First-principles data

According to r²SCAN+rVV10, Pd<sub>3</sub>Hg<sub>5</sub>Te in P-4m2 has a mean linear thermal expansion coefficient at 300 K within the full quasi-harmonic approximation (r2SCAN) of 16.5 ×10⁻⁶ K⁻¹ and a proportion of the positive part of the thermal expansion coefficient α at 300 K cancelled by phonons with Grüneisen parameter γ < 0, from the r2SCAN functional of 4 %. At the r²SCAN level, Ba<sub>2</sub>OsO<sub>3</sub>N in Cmcm shows a mean linear thermal expansion coefficient at 300 K within the full quasi-harmonic approximation (r2SCAN) of 10.2 ×10⁻⁶ K⁻¹ and a proportion of the positive part of the thermal expansion coefficient α at 300 K cancelled by phonons with Grüneisen parameter γ < 0, from the r2SCAN functional of 0.00 %. According to r²SCAN, scheelite-type calcium selenate has a mean linear thermal expansion coefficient at 300 K within the full quasi-harmonic approximation (r2SCAN) of 15.4 ×10⁻⁶ K⁻¹ and a proportion of the positive part of the thermal expansion coefficient α at 300 K cancelled by phonons with Grüneisen parameter γ < 0, from the r2SCAN functional of 0.00 %. According to r²SCAN, LuZrO<sub>3</sub>F in P2<sub>1</sub> has a mean linear thermal expansion coefficient at 300 K within the full quasi-harmonic approximation (r2SCAN) of 7.6 ×10⁻⁶ K⁻¹ and a proportion of the positive part of the thermal expansion coefficient α at 300 K cancelled by phonons with Grüneisen parameter γ < 0, from the r2SCAN functional of 0.00 %. At the r²SCAN level, Mg<sub>5</sub>Ni<sub>3</sub>O<sub>8</sub> in I4/mmm shows a mean linear thermal expansion coefficient at 300 K within the full quasi-harmonic approximation (r2SCAN) of 10.7 ×10⁻⁶ K⁻¹ and a proportion of the positive part of the thermal expansion coefficient α at 300 K cancelled by phonons with Grüneisen parameter γ < 0, from the r2SCAN functional of 0.00 %. At the r²SCAN level, TiMo3B8 in P21/m shows a mean linear thermal expansion coefficient at 300 K within the full quasi-harmonic approximation (r2SCAN) of 5.9 ×10⁻⁶ K⁻¹ and a proportion of the positive part of the thermal expansion coefficient α at 300 K cancelled by phonons with Grüneisen parameter γ < 0, from the r2SCAN functional of 0.00 %. At the r²SCAN level, molybdenum monocarbide in I4<sub>1</sub>md shows a mean linear thermal expansion coefficient at 300 K within the full quasi-harmonic approximation (r2SCAN) of 4.0 ×10⁻⁶ K⁻¹ and a proportion of the positive part of the thermal expansion coefficient α at 300 K cancelled by phonons with Grüneisen parameter γ < 0, from the r2SCAN functional of 0.00 %. When MoC (hexagonal) is measured, the linear thermal expansion coefficient is 5.76 10⁻⁶/K. According to r²SCAN, strontianite (strontium carbonate) has a mean linear thermal expansion coefficient at 300 K within the full quasi-harmonic approximation (r2SCAN) of 20.8 ×10⁻⁶ K⁻¹, a proportion of the positive part of the thermal expansion coefficient α at 300 K cancelled by phonons with Grüneisen parameter γ < 0, from the r2SCAN functional of 0.00 %, a r²SCAN coefficient of thermal expansion along the direction of lowest expansion at 300 K of 9.4 ×10⁻⁶ K⁻¹ and a maximum coefficient of linear thermal expansion in any direction at 300 K (r2SCAN) of 36.7 ×10⁻⁶ K⁻¹. According to r²SCAN, NaMgScWO<sub>6</sub> in P2<sub>1</sub> has a mean linear thermal expansion coefficient at 300 K within the full quasi-harmonic approximation (r2SCAN) of 10.9 ×10⁻⁶ K⁻¹, a proportion of the positive part of the thermal expansion coefficient α at 300 K cancelled by phonons with Grüneisen parameter γ < 0, from the r2SCAN functional of 0.00 %, a r²SCAN coefficient of thermal expansion along the direction of lowest expansion at 300 K of 6.8 ×10⁻⁶ K⁻¹ and a maximum coefficient of linear thermal expansion in any direction at 300 K (r2SCAN) of 13.9 ×10⁻⁶ K⁻¹. At the r²SCAN level, bismuth phosphate in P2<sub>1</sub>3 shows a mean linear thermal expansion coefficient at 300 K within the full quasi-harmonic approximation (r2SCAN) of 16.3 ×10⁻⁶ K⁻¹ and a proportion of the positive part of the thermal expansion coefficient α at 300 K cancelled by phonons with Grüneisen parameter γ < 0, from the r2SCAN functional of 1 %.